{"compound": "trigonal NiIn2Se4", "space_group": "P-3m1", "method": "r2SCAN+rVV10", "formation energy [eV per atom]": -0.57}